Calculated properties

At the DFT (r2SCAN) level, fcc Al Σ11 (113)[1-10] symmetric tilt grain boundary containing Ga solute (substitutional at the most open Al site, one solute per 0.93 nm²) (remark: this method missed its lab check) shows an energy of the segregated solute minus that of the solute on a substitutional site in bulk Al of -0.05 eV.